{"compound": "layered LiS2Ti", "space_group": "No. 164", "method": "LDA (VWN)", "density of states within about 0.4 eV of the Fermi level [states/eV per atom]": 0.460}
{"compound": "tetragonal Ga4HgInSe8", "space_group": "No. 111", "system": "-0.5% equibiaxial strain in (001)", "method": "PBEsol", "density of states within about 0.4 eV of the Fermi level [states/eV per atom]": 0.288}
{"compound": "orthorhombic Au5In2", "space_group": "No. 66", "method": "r2SCAN", "density of states within about 0.4 eV of the Fermi level [states/eV per atom]": 0.299}
{"compound": "monoclinic Ag2K2S4Ti", "space_group": "No. 5", "method": "r2SCAN", "density of states within about 0.4 eV of the Fermi level [states/eV per atom]": 0.182, "spin polarisation near the Fermi level [%]": 37.90, "largest spin moment on one atom [μB]": 0.211, "energy relative to the C222 order with 100% unlike pairs [meV/atom]": 112.6}
{"compound": "orthorhombic In6Rh4Sc3Ti3", "space_group": "No. 38", "method": "GAM", "density of states within about 0.4 eV of the Fermi level [states/eV per atom]": 0.743}
{"compound": "orthorhombic Au2FeIn", "space_group": "No. 47", "method": "r2SCAN", "density of states within about 0.4 eV of the Fermi level [states/eV per atom]": 0.506, "largest spin moment on one atom [μB]": 3.079}
{"compound": "In4Al2N3As3", "space_group": "P3m1", "system": "at 3 GPa", "method": "r2SCAN+D4", "density of states within about 0.4 eV of the Fermi level [states/eV per atom]": 0.100}
{"compound": "PdAg2Cu3Sn6", "space_group": "P3m1", "method": "rSCAN", "density of states within about 0.4 eV of the Fermi level [states/eV per atom]": 0.347}